Computed values

DFT (r2SCAN) predicts that the (001) surface of CoCu3 [Cmcm] (7.0 Å film) has a work function of 4.53 eV.
DFT-PBE predicts that Heusler Cu₂InLu(110) surface [Fm3̄m] (7.0-Å-thick slab) has an average nearest-neighbor distance ⟨d_NN⟩ of 2.793 Å, a film thickness (nucleus to nucleus) of 4.704 Å and a closest atom–atom distance of 2.787 Å.
LAK predicts that Cl₄MgZn [Pc] (remark: doubtful: it includes the strain energy of another functional's geometry) has a ΔH_f of -1.82 eV per atom.
optB86b-vdW predicts that Ge substituting for Ni in PtNiCuAl3 [R3m] (1 in 4) (remark: doubtful: it includes the strain energy of another functional's geometry) has a substitution energy E_sub of -0.66 eV.
DFT (LDA) gives Ge₇S₃Se₅Sn [Pm] a harmonic average of the effective mass of holes over crystal directions of 0.366 m_0.
DFT-PBEsol gives neutral antisite Al on the Pd sublattice (Al_Pd) (next to 6 Al and 7 Pd) in Al₃Pd₅ [Pbam] (32-site supercell) a density of states within about 0.4 eV of the Fermi energy of 0.341 states/eV per atom.
PBE+D3(BJ) gives a two-dimensional (2D) nanosheet of MoS₂Se₂W [Pm] (layer count 2) (remark: doubtful) an electron affinity of 3.50 eV.
MACE-MPA-0 (machine-learned potential) gives MoNTi [Imma] (remark: without LO-TO splitting) a highest-frequency Γ mode without LO–TO splitting of 520 cm⁻¹.
DFT-PBEsol gives alpha-W(110) surface (6.7-Å-thick slab) a surface energy σ of 3.68 J m⁻². In the lab, W (Im-3m) shows a mean surface energy of 2.8 J/m² (solid-vapor surface).
PET-OMat-S+D3(BJ) (machine-learned potential) predicts that Ga₄SSe₂Te [P3m1] has an elastic stiffness coefficient c44 of 10.12 GPa.
DFT-PBE predicts that a sheet of HfSSe [Cm] (1 layer) has an electron affinity of 5.14 eV.
DFT-PBEsol gives Na₄O₆SnTi [C2] a max. Γ phonon freq. (computed cell) of 603.0 cm⁻¹ and an alloy formation enthalpy from the C2/c parent compounds Na₂TiO₃ and Na₂SnO₃ of 23.36 meV per atom.